Calculated properties

Calculations on CrF3 (space group R-3c) with r2SCAN+U yield a volume of 11.7 Å³ per atom.
Calculations on CaZn2Te3(101) surface (space group Cc) with r2SCAN+rVV10 yield a surface energy of 0.38 J/m².
Calculations on Al9Si2O16(BO3) (space group Cm) with r²SCAN yield a lattice thermal conductivity along a at 300 K by the Boltzmann equation in r2SCAN of 10.17 W/(m K), a lattice thermal conductivity along b at 300 K by the Boltzmann equation in r2SCAN of 15.98 W/(m K), a lattice thermal conductivity along c at 300 K by the Boltzmann equation in r2SCAN of 12.30 W/(m K), a free path beyond which half of the heat is carried at 300 K by the Boltzmann equation in r2SCAN of 84.5 nm, a mean lattice thermal conductivity with one isotope of each element at 300 K by the Boltzmann equation in r2SCAN of 12.83 W/(m K) and a share of the heat-carrying phonons' scattering that is by four-phonon collisions at 300 K by the Boltzmann equation in r2SCAN of 5.6 %.
Calculations on BaSr3O4 (space group Pm-3m) (temperature: 300) with HSE06 yield a lattice thermal conductivity along c at 300 K by the Boltzmann equation in HSE06 of 3.79 W/(m K).
With r2SCAN, on the structure from r2SCAN+rVV10, we obtain for BaTi2O5 (space group C2) an electronic permittivity in r2SCAN of 4.93.
With r²SCAN, we obtain for BiMn2O6 (space group P-31m) a formation energy of -1.74 eV per atom.
With r2SCAN+rVV10, we obtain for BiOS(401) surface (space group Cmce) a surface energy of 0.51 J/m².
With r2SCAN+U, we obtain for LaMoO3 (space group Pnma) (temperature: 300) (remark: without scattering by spins) a lattice thermal conductivity in its best direction at 300 K by the Boltzmann equation in r2SCAN+U of 5.37 W/(m K), a mean lattice thermal conductivity with one isotope of each element at 300 K by the Boltzmann equation in r2SCAN+U of 5.28 W/(m K), a lattice thermal conductivity along a at 300 K by the Boltzmann equation in r2SCAN+U of 5.29 W/(m K), a lattice thermal conductivity along b at 300 K by the Boltzmann equation in r2SCAN+U of 5.02 W/(m K) and a lattice thermal conductivity along c at 300 K by the Boltzmann equation in r2SCAN+U of 5.37 W/(m K).
With r2SCAN+D4, we obtain for Y2Cu2Se(01-12) surface (space group R-3m) a work function of 3.37 eV.
Calculations on PbS3 (space group P21/m) with a photodiode's simulation (drift-diffusion, with HSE06's gap and AMSET on r2SCAN's bands) yield a photodiode bandwidth of 0.75 GHz, a bandwidth-efficiency product of 0.75 GHz, a saturation current density of 152.2 A/cm² and a quantum efficiency at 780 nm of 100 %.
With r2SCAN+rVV10 with independent particles and HSE06's gap, at long wavelengths, we obtain for InSiS3 (space group P1) a long-wave birefringence by independent particles of 0.059 and a long-wave refractive index by independent particles of 2.41.
Calculations on the (100) surface of Sr3CdO4 (space group Pm-3m) with r²SCAN yield a surface energy of 0.59 J/m².